Relaxed structures from a DFT study of interstitial C near the interface of nitrided SiO2 on the polar faces of 4H-SiC

They can include metastable forms and reference structures, such as a clean host or a free molecule. Learned potentials proposed many of the starting structures, and made any amorphous part.

A periodic cell (C167H6N26O124Si244), relaxed in HSE06:
567
Lattice="10.6704 11.089 0 -11.524 11.089 0 -0.4669 -0.38 26.8402" pbc="T T T"
C 7.559 11.788 0.559
C 3.283 7.293 0.709
C 0.197 7.947 0.696
C -3.563 11.782 0.658
C -9.495 13.151 0.732
C 1.604 13.151 0.741
C 2.856 18.379 0.711
C -0.23 19.026 0.698
C -0.971 2.94 0.82
C -4.767 6.518 0.769
C -1.405 14.02 0.832
C -5.192 17.604 0.77
C 1.209 5.061 0.887
N -2.738 8.788 0.934
N 8.369 8.784 0.914
N -5.697 9.564 0.912
N 5.401 9.566 0.897
N 10.542 10.968 0.921
C 0.779 16.144 0.887
N -1.856 5.826 1.036
N -8.65 10.247 0.97
N 2.444 10.251 0.972
N -0.558 10.982 0.956
N -6.521 12.466 0.965
N 4.576 12.466 0.954
N -4.432 14.69 1.005
N 6.665 14.697 0.997
N -7.334 15.373 1.003
N 3.763 15.372 1.002
N -2.282 16.909 1.038
Si -6.077 7.852 1.314
Si 5.021 7.854 1.309
Si -1.06 9.292 1.312
Si -4.005 9.999 1.322
Si 7.099 10.007 1.278
Si 9.3 12.222 1.327
Si -1.482 20.374 1.316
Si 0.761 3.333 1.445
Si 2.94 5.518 1.447
Si -3.059 7.077 1.431
Si 1.984 8.552 1.351
Si -6.963 10.757 1.398
Si 4.134 10.758 1.39
Si -9.95 11.413 1.381
Si 1.146 11.416 1.393
Si -1.799 12.222 1.371
Si -4.855 12.992 1.413
Si 6.252 12.991 1.371
Si -7.769 13.679 1.393
Si 3.332 13.678 1.393
Si 0.333 14.418 1.45
Si 2.513 16.604 1.447
Si -3.483 18.164 1.427
Si 1.56 19.636 1.352
Si -2.326 4.137 1.455
Si -0.167 6.253 1.488
Si -2.754 15.222 1.464
Si -5.686 15.865 1.462
Si 5.411 15.867 1.458
Si -0.594 17.335 1.492
C -6.11 7.771 3.224
C 4.989 7.774 3.219
C 1.987 8.497 3.247
C -0.976 9.238 3.229
C -3.977 10.024 3.232
C 7.126 10.029 3.203
C 9.254 12.221 3.229
C 1.56 19.584 3.247
C -1.401 20.326 3.226
C 0.742 3.333 3.31
C -2.27 4.087 3.319
C 2.878 5.565 3.313
C -0.125 6.288 3.337
C -3.125 7.055 3.303
C -6.961 10.733 3.28
C 4.138 10.733 3.272
C -9.949 11.468 3.268
C 1.15 11.469 3.278
C -1.845 12.223 3.259
C -4.824 12.949 3.289
C 6.281 12.944 3.26
C -7.816 13.681 3.284
C 3.284 13.68 3.283
C 0.315 14.421 3.315
C -2.697 15.175 3.326
C -5.672 15.918 3.325
C 5.425 15.917 3.321
C 2.45 16.652 3.313
C -0.551 17.374 3.34
C -3.55 18.145 3.298
Si 0.296 1.605 3.898
Si 2.448 3.831 3.929
Si -0.554 4.561 3.936
Si -3.544 5.327 3.939
Si 4.579 6.065 3.922
Si 1.586 6.788 3.923
Si -1.413 7.539 3.922
Si -4.405 8.293 3.889
Si 6.694 8.299 3.876
Si -7.394 9.004 3.884
Si 3.704 9.006 3.88
Si 0.717 9.738 3.89
Si -2.262 10.482 3.875
Si 8.835 10.486 3.858
Si -5.255 11.229 3.912
Si 5.847 11.229 3.894
Si -8.243 11.959 3.912
Si 2.858 11.959 3.913
Si -0.128 12.693 3.912
Si -3.123 13.443 3.922
Si 7.978 13.441 3.903
Si -6.106 14.182 3.926
Si 4.998 14.178 3.914
Si 2.023 14.918 3.93
Si -0.98 15.649 3.942
Si -3.972 16.418 3.941
Si 4.151 17.15 3.923
Si 1.159 17.875 3.924
Si -1.839 18.627 3.92
Si 0.291 20.827 3.887
C 0.298 1.607 5.787
C 2.444 3.835 5.809
C -0.551 4.568 5.812
C -3.543 5.324 5.816
C 4.577 6.064 5.805
C 1.585 6.791 5.809
C -1.413 7.537 5.806
C -4.407 8.28 5.791
C 6.692 8.283 5.781
C -7.39 9.003 5.788
C 3.708 9.004 5.784
C 0.724 9.736 5.786
C -2.264 10.478 5.775
C 8.834 10.479 5.762
C -5.253 11.226 5.805
C 5.847 11.226 5.792
C -8.237 11.963 5.802
C 2.862 11.962 5.802
C -0.128 12.696 5.798
C -3.115 13.44 5.807
C 7.983 13.439 5.793
C -6.097 14.185 5.809
C 5.004 14.182 5.8
C 2.019 14.923 5.811
C -0.977 15.657 5.818
C -3.97 16.414 5.817
C 4.15 17.151 5.807
C 1.158 17.879 5.811
C -1.839 18.626 5.804
C 0.298 20.824 5.783
Si 0.733 3.334 6.414
Si -2.266 4.083 6.412
Si 2.874 5.564 6.421
Si -0.131 6.304 6.416
Si -3.121 7.049 6.428
Si -6.107 7.782 6.429
Si 4.992 7.785 6.424
Si 2.005 8.513 6.429
Si -0.981 9.257 6.422
Si -3.971 9.997 6.42
Si 7.127 9.998 6.411
Si -6.961 10.728 6.425
Si 4.14 10.728 6.42
Si -9.946 11.458 6.405
Si 1.154 11.458 6.408
Si -1.836 12.198 6.407
Si 9.261 12.197 6.398
Si -4.821 12.949 6.431
Si 6.279 12.948 6.422
Si -7.8 13.69 6.421
Si 3.3 13.689 6.419
Si 0.308 14.424 6.42
Si -2.693 15.174 6.418
Si -5.675 15.914 6.432
Si 5.423 15.912 6.429
Si 2.447 16.652 6.424
Si -0.557 17.393 6.418
Si -3.548 18.14 6.425
Si 1.578 19.601 6.431
Si -1.408 20.347 6.417
C -1.408 1.103 8.275
C 0.736 3.336 8.293
C -2.27 4.089 8.281
C -5.25 4.822 8.316
C 2.879 5.562 8.297
C -0.133 6.309 8.29
C -3.116 7.045 8.318
C -6.106 7.777 8.318
C 4.993 7.778 8.313
C -9.092 8.511 8.327
C 2.006 8.511 8.325
C -0.977 9.26 8.312
C -3.971 9.994 8.311
C 7.127 9.995 8.303
C -6.96 10.726 8.319
C 4.14 10.727 8.315
C -9.94 11.453 8.283
C 1.158 11.453 8.286
C -1.834 12.192 8.283
C -4.819 12.952 8.316
C 6.279 12.951 8.309
C -7.792 13.692 8.296
C 3.307 13.693 8.296
C 0.31 14.426 8.299
C -2.697 15.179 8.287
C -5.676 15.911 8.316
C 2.451 16.652 8.3
C -0.56 17.399 8.292
C -3.543 18.135 8.316
C -1.405 20.349 8.309
Si -1.005 2.837 8.864
Si -3.966 3.593 8.935
Si 1.164 5.096 8.888
Si -1.829 5.804 8.932
Si -4.825 6.547 8.947
Si -2.684 8.772 8.943
Si 5.421 9.495 8.946
Si -11.64 10.983 8.935
Si -0.541 10.983 8.939
Si -3.537 11.718 8.939
Si 7.56 11.718 8.933
Si -6.528 12.455 8.943
Si 4.571 12.455 8.94
Si -9.489 13.166 8.888
Si 1.61 13.166 8.89
Si -1.431 13.927 8.869
Si -4.393 14.683 8.94
Si -7.379 15.416 8.95
Si 0.738 16.186 8.893
Si -2.255 16.895 8.935
Si -5.251 17.636 8.945
Si -3.111 19.862 8.94
Si -7.81 7.279 8.961
Si 3.289 7.279 8.956
Si 0.293 8.021 8.953
Si -5.678 9.495 8.951
Si -8.668 10.235 8.958
Si 2.431 10.235 8.957
Si 3.717 15.416 8.951
Si -0.135 19.111 8.954
C -1.011 2.835 10.71
C 1.168 5.107 10.746
C -9.476 13.155 10.746
C 1.622 13.155 10.749
C -1.436 13.925 10.715
C -3.957 3.598 10.827
C -1.824 5.801 10.83
C -4.82 6.547 10.839
C -2.679 8.781 10.834
C -5.682 9.484 10.848
C 5.416 9.484 10.844
C -11.63 10.992 10.837
C -0.531 10.993 10.841
C -3.533 11.723 10.832
C 7.564 11.723 10.827
C -6.53 12.454 10.835
C 4.568 12.455 10.832
C -4.383 14.687 10.83
C 0.741 16.198 10.752
C -2.249 16.891 10.833
C -5.246 17.634 10.838
C -3.107 19.869 10.83
C -7.816 7.271 10.866
C 3.283 7.269 10.859
C 0.282 8.017 10.858
C -8.673 10.228 10.867
C 2.426 10.228 10.866
C -7.374 15.417 10.854
C 3.722 15.419 10.858
C -0.146 19.106 10.86
Si 0.734 3.334 11.136
Si 0.308 14.424 11.142
Si -1.386 1.144 11.43
Si -2.229 4.064 11.431
Si -3.104 7.049 11.432
Si 7.122 10 11.448
Si -1.811 12.234 11.433
Si -4.823 12.963 11.438
Si 6.276 12.963 11.434
Si -2.655 15.155 11.435
Si -3.531 18.138 11.432
Si -5.229 4.824 11.475
Si 2.847 5.539 11.483
Si -0.12 6.275 11.481
Si -6.11 7.752 11.493
Si 4.989 7.751 11.488
Si -9.112 8.495 11.487
Si 1.988 8.493 11.481
Si -0.974 9.281 11.474
Si -3.976 10.001 11.452
Si -6.956 10.726 11.462
Si 4.143 10.727 11.459
Si -9.933 11.484 11.502
Si 1.167 11.484 11.504
Si -7.818 13.69 11.46
Si 3.28 13.69 11.46
Si -5.656 15.912 11.476
Si 2.419 16.63 11.492
Si -0.545 17.366 11.489
Si -1.404 20.37 11.472
C 0.736 3.328 12.859
C 0.312 14.418 12.865
C -1.366 1.172 13.325
C -2.191 4.051 13.347
C -3.094 7.062 13.294
C -3.984 10.011 13.335
C 7.114 10.01 13.332
C 4.142 10.712 13.348
C -1.792 12.262 13.328
C -4.838 12.976 13.304
C 6.261 12.975 13.3
C -2.617 15.142 13.349
C -3.521 18.149 13.295
C -5.186 4.835 13.386
C 2.828 5.499 13.415
C -0.129 6.249 13.427
C -6.126 7.724 13.413
C 4.974 7.72 13.405
C -9.129 8.485 13.371
C 1.973 8.48 13.363
C -0.976 9.315 13.383
C -6.958 10.712 13.351
C -7.833 13.703 13.366
C 3.265 13.703 13.367
C -5.615 15.922 13.388
C 2.4 16.592 13.429
C -0.552 17.341 13.44
C -1.409 20.403 13.378
C -9.93 11.508 13.488
C 1.172 11.506 13.494
Si 0.36 1.841 13.883
Si -2.686 2.36 13.912
Si 2.212 3.736 13.875
Si -0.371 4.381 13.885
Si -3.427 5.335 13.914
Si -1.413 7.584 13.947
Si -7.413 8.983 13.927
Si 3.69 8.98 13.916
Si -2.289 10.556 13.934
Si 8.808 10.556 13.933
Si -5.266 11.253 13.939
Si 5.836 11.252 13.935
Si -0.065 12.93 13.888
Si -3.113 13.45 13.911
Si 1.787 14.826 13.881
Si -0.797 15.472 13.891
Si -3.856 16.423 13.916
Si -6.54 5.964 14.049
Si 4.554 5.962 14.046
Si -4.393 8.266 13.963
Si 6.703 8.265 13.96
Si -8.186 11.98 14
Si 2.916 11.98 14.004
Si -6.1 14.22 13.984
Si 5 14.22 13.977
Si -1.843 18.674 13.95
Si 1.565 6.723 14.063
Si -10.378 9.746 14.063
Si 0.731 9.739 14.065
Si 1.141 17.823 14.084
C 0.736 3.3 15.171
C 0.309 14.391 15.178
H -4.376 8.262 15.443
H 6.714 8.263 15.44
O -2.697 2.195 15.549
O -3.128 5.462 15.525
O -7.616 8.942 15.548
O 3.5 8.928 15.537
O -3.128 13.289 15.548
O -3.562 16.547 15.529
O -2.543 10.745 15.565
O 8.563 10.742 15.566
O -7.877 12.065 15.621
O 3.235 12.066 15.624
O 4.55 5.677 15.685
N -1.574 7.779 15.659
N -5.218 11.51 15.68
N 5.89 11.505 15.675
N -6.145 14.202 15.746
N 4.964 14.201 15.735
O 4.137 16.77 15.689
N -2.015 18.872 15.661
N 1.627 6.769 15.834
N 0.768 9.409 15.808
N 0.305 20.523 15.808
N 1.202 17.891 15.864
Si 7.51 11.849 16.175
Si -3.593 11.854 16.169
H 0.72 3.272 16.259
Si -8.973 8.446 16.285
Si 2.153 8.395 16.263
Si -6.462 12.564 16.282
Si 4.655 12.564 16.276
H 0.293 14.362 16.265
Si -2.093 6.324 16.418
Si -2.539 17.421 16.424
O -0.73 5.441 16.687
Si -0.592 8.772 16.684
Si -6.51 15.592 16.728
Si 4.611 15.59 16.719
O -1.171 16.547 16.707
Si -1.048 19.873 16.69
Si 0.619 6.247 17.166
Si 0.179 17.358 17.181
O -4.939 5.172 17.689
O -2.849 6.775 17.741
O 0.046 7.678 17.71
O -3.578 11.971 17.745
O -5.408 16.284 17.71
O -3.32 17.885 17.73
O -0.395 18.788 17.718
O 2.646 8.272 17.778
O -8.519 8.457 17.813
O -1.281 9.717 17.798
O 7.511 11.966 17.752
O -7.597 15.024 17.831
O 3.53 15.035 17.831
O -1.76 20.782 17.824
O -6.617 12.613 17.897
O 4.534 12.625 17.892
Si -4.201 6.352 18.501
Si -4.665 17.472 18.509
O 1.151 5.644 18.599
O -5.129 7.674 18.64
O 0.722 16.761 18.612
O 5.93 7.7 18.676
Si -7.536 13.674 18.738
Si 3.593 13.675 18.721
O 0.293 0.642 18.802
O -0.174 11.805 18.84
O 2.111 13.052 18.817
O -9.019 13.074 18.926
O 2.007 10.364 19.088
Si -1.07 10.493 19.192
Si -3.893 11.469 19.232
Si 7.204 11.482 19.249
Si -1.509 21.565 19.209
Si 2.463 8.823 19.266
O -5.068 10.346 19.251
O 6.038 10.354 19.288
Si -8.616 8.865 19.355
O -9.004 10.432 19.407
Si 1.339 11.799 19.428
Si -9.801 11.834 19.557
Si -5.542 8.843 19.68
Si 5.514 8.87 19.716
O -2.524 10.817 19.752
O 8.581 10.859 19.773
O -3.652 5.826 19.919
O -4.096 16.975 19.929
Si 0.683 6.375 20.013
O -7.125 8.77 19.962
O 3.92 8.854 19.951
Si 0.252 17.486 20.027
O -0.953 6.208 20.114
O 1.443 7.831 20.056
O -4.124 12.813 20.091
O 6.976 12.822 20.113
O -1.388 17.344 20.115
O 1.02 18.935 20.089
O 4.145 13.848 20.22
O -6.942 13.859 20.219
O -0.325 9.825 20.505
O -0.802 20.923 20.559
Si -2.292 5.511 20.738
O -2.626 15.004 20.746
Si -2.728 16.634 20.721
O -2.185 3.883 20.834
O -4.801 8.481 21.059
O 6.174 8.484 21.129
O 1.242 11.862 21.051
O -10.124 11.988 21.151
Si -3.196 2.706 21.316
Si -3.635 13.838 21.254
O 1.186 5.68 21.393
O 0.738 16.766 21.401
Si 0.316 10.707 21.732
Si -6.407 13.719 21.731
Si 4.685 13.685 21.732
Si -10.892 10.709 21.821
O -5.001 14.519 21.812
O 6.098 14.471 21.86
O -3.44 10.449 22.144
O 7.614 10.41 22.146
O -2.526 6.094 22.216
O -6.054 12.201 22.188
O 5.017 12.156 22.169
O -2.954 17.163 22.222
Si -4.438 9.219 22.428
O -2.912 13 22.433
O -2.477 1.835 22.48
Si 6.607 9.207 22.489
O -0.899 11.397 22.497
O -0.578 0.074 22.766
O 1.231 9.927 22.811
O -9.829 9.959 22.788
O -7.533 14.226 22.754
O 3.567 14.196 22.762
Si -2.449 11.512 22.856
Si 1.286 5.784 22.998
Si 8.532 11.423 22.989
Si 0.852 16.856 23.005
O -5.753 9.804 23.152
O 5.343 9.816 23.279
O 7.346 8.135 23.395
O -3.742 8.157 23.376
O 1.834 4.371 23.524
Si -3.361 6.606 23.478
O 2.336 6.917 23.462
Si -6.204 11.301 23.52
Si 4.859 11.325 23.549
O 1.418 15.445 23.515
Si -3.794 17.675 23.481
O 1.888 18.001 23.468
O -4.7 5.721 23.683
O -5.13 16.786 23.689
O -0.097 6.112 23.754
O -0.53 17.158 23.773
O -7.757 11.286 23.883
O 3.296 11.293 23.867
Si 3.183 3.673 24.033
Si 2.766 14.751 24.035
Si -9.05 10.373 24.153
Si 2.024 10.361 24.163
O 8.177 11.107 24.555
O -6.528 7.327 24.68
O 4.579 7.322 24.688
C -2.625 10.881 24.656
O 4.189 4.692 24.782
Si -5.809 5.879 24.835
Si 5.287 5.87 24.841
O -2.461 6.548 24.798
Si -8.123 7.525 24.799
Si 2.983 7.526 24.8
O -5.31 11.837 24.78
O 5.706 11.963 24.796
O 3.769 15.783 24.771
O -2.891 17.625 24.801
O -8.557 9.056 24.922
O 2.547 9.055 24.929
O -1.913 9.96 24.987
Si -0.98 6.056 25.108
O -9.994 11.245 25.123
O 1.096 11.238 25.141
O -8.875 13.64 25.069
O 2.229 13.64 25.083
Si -1.421 17.109 25.121
O -0.047 2.177 25.235
O -0.461 13.258 25.244
O -3.198 13.307 25.345
O -2.82 2.36 25.366
O -1.134 4.477 25.487
Si 7.172 11.954 25.519
O -1.608 15.529 25.49
Si -3.919 11.84 25.639
Si 1.432 1.668 25.693
Si 1.017 12.751 25.705
Si -1.363 2.917 25.843
Si -1.792 13.964 25.852
O 2.542 6.719 26.145
O -0.298 7.129 26.149
O 2.112 17.81 26.146
O -5.003 5.889 26.227
O -5.426 16.964 26.23
O -0.739 18.199 26.151
H 0.78 4.689 26.638
H 0.349 15.769 26.637
